First-principles data

gaseous AlF3(CO), name: carbonyltrifluoroaluminium
functional: binary-encounter-Bethe (BEB) theory on G0W0 levels//ωB97X-D3(BJ)
remark: not checked against measurements
electron-impact ionization rate coefficient (Maxwellian electrons, kT = 2 eV): 2e-17 m³/s
electron-impact ionization rate coefficient (Maxwellian electrons, kT = 3 eV): 3.6e-16 m³/s
electron-impact ionization rate coefficient (Maxwellian electrons, kT = 5 eV): 4.3e-15 m³/s
electron-impact ionization rate coefficient (Maxwellian electrons, kT = 10 eV): 3.5e-14 m³/s

gaseous GaMe2(StBu), name: (tert-butanethiolato)dimethylgallium
functional: binary-encounter-Bethe (BEB) theory on G0W0 levels//ωB97X-D3(BJ)
remark: not checked against measurements
electron-impact ionization rate coefficient (Maxwellian electrons, kT = 2 eV): 8e-16 m³/s
electron-impact ionization rate coefficient (Maxwellian electrons, kT = 3 eV): 6e-15 m³/s
electron-impact ionization rate coefficient (Maxwellian electrons, kT = 5 eV): 3.7e-14 m³/s
electron-impact ionization rate coefficient (Maxwellian electrons, kT = 10 eV): 1.9e-13 m³/s

gaseous IrOCl2, name: dichlorooxoiridium
functional: binary-encounter-Bethe (BEB) theory on G0W0 levels//ωB97X-D3(BJ)
remark: not checked against measurements
electron-impact ionization rate coefficient (Maxwellian electrons, kT = 2 eV): 2.9e-16 m³/s
electron-impact ionization rate coefficient (Maxwellian electrons, kT = 3 eV): 2.5e-15 m³/s
electron-impact ionization rate coefficient (Maxwellian electrons, kT = 5 eV): 1.7e-14 m³/s
electron-impact ionization rate coefficient (Maxwellian electrons, kT = 10 eV): 9.3e-14 m³/s

gaseous pyrrolidine
functional: binary-encounter-Bethe (BEB) theory on G0W0 levels//ωB97X-D3(BJ)
remark: not checked against measurements
electron-impact ionization rate coefficient (Maxwellian electrons, kT = 2 eV): 3e-16 m³/s
electron-impact ionization rate coefficient (Maxwellian electrons, kT = 3 eV): 2.5e-15 m³/s
electron-impact ionization rate coefficient (Maxwellian electrons, kT = 5 eV): 1.7e-14 m³/s
electron-impact ionization rate coefficient (Maxwellian electrons, kT = 10 eV): 9.1e-14 m³/s

gaseous InH(NH3), name: amminehydridoindium
functional: binary-encounter-Bethe (BEB) theory on G0W0 levels//ωB97X-D3(BJ)
remark: not checked against measurements
electron-impact ionization rate coefficient (Maxwellian electrons, kT = 2 eV): 1.3e-15 m³/s
electron-impact ionization rate coefficient (Maxwellian electrons, kT = 3 eV): 5.9e-15 m³/s
electron-impact ionization rate coefficient (Maxwellian electrons, kT = 5 eV): 2.4e-14 m³/s
electron-impact ionization rate coefficient (Maxwellian electrons, kT = 10 eV): 8.5e-14 m³/s

gaseous Ir(NMe2), name: (dimethylamido)iridium
functional: binary-encounter-Bethe (BEB) theory on G0W0 levels//ωB97X-D3(BJ)
remark: not checked against measurements
electron-impact ionization rate coefficient (Maxwellian electrons, kT = 2 eV): 1.5e-15 m³/s
electron-impact ionization rate coefficient (Maxwellian electrons, kT = 3 eV): 8.1e-15 m³/s
electron-impact ionization rate coefficient (Maxwellian electrons, kT = 5 eV): 3.7e-14 m³/s
electron-impact ionization rate coefficient (Maxwellian electrons, kT = 10 eV): 1.5e-13 m³/s

gaseous GeH2Br, name: bromogermyl radical
functional: binary-encounter-Bethe (BEB) theory on G0W0 levels//ωB97X-D3(BJ)
remark: not checked against measurements
electron-impact ionization rate coefficient (Maxwellian electrons, kT = 2 eV): 3.8e-16 m³/s
electron-impact ionization rate coefficient (Maxwellian electrons, kT = 3 eV): 2.9e-15 m³/s
electron-impact ionization rate coefficient (Maxwellian electrons, kT = 5 eV): 1.7e-14 m³/s
electron-impact ionization rate coefficient (Maxwellian electrons, kT = 10 eV): 7.7e-14 m³/s

gaseous CH2Br2, name: dibromomethane
functional: binary-encounter-Bethe (BEB) theory on G0W0 levels//ωB97X-D3(BJ)
remark: not checked against measurements
electron-impact ionization rate coefficient (Maxwellian electrons, kT = 2 eV): 3.4e-16 m³/s
electron-impact ionization rate coefficient (Maxwellian electrons, kT = 3 eV): 2.8e-15 m³/s
electron-impact ionization rate coefficient (Maxwellian electrons, kT = 5 eV): 1.8e-14 m³/s
electron-impact ionization rate coefficient (Maxwellian electrons, kT = 10 eV): 8.8e-14 m³/s

gaseous Al(CF3)3, name: tris(trifluoromethyl)aluminium
functional: binary-encounter-Bethe (BEB) theory on G0W0 levels//ωB97X-D3(BJ)
remark: not checked against measurements
electron-impact ionization rate coefficient (Maxwellian electrons, kT = 2 eV): 5.3e-17 m³/s
electron-impact ionization rate coefficient (Maxwellian electrons, kT = 3 eV): 7.8e-16 m³/s
electron-impact ionization rate coefficient (Maxwellian electrons, kT = 5 eV): 8.5e-15 m³/s
electron-impact ionization rate coefficient (Maxwellian electrons, kT = 10 eV): 6.8e-14 m³/s

gaseous TeCl(NiPr2), name: chloro(diisopropylamido)tellurium
functional: binary-encounter-Bethe (BEB) theory on G0W0 levels//ωB97X-D3(BJ)
remark: not checked against measurements
electron-impact ionization rate coefficient (Maxwellian electrons, kT = 2 eV): 1.2e-15 m³/s
electron-impact ionization rate coefficient (Maxwellian electrons, kT = 3 eV): 7.8e-15 m³/s
electron-impact ionization rate coefficient (Maxwellian electrons, kT = 5 eV): 4.5e-14 m³/s
electron-impact ionization rate coefficient (Maxwellian electrons, kT = 10 eV): 2.2e-13 m³/s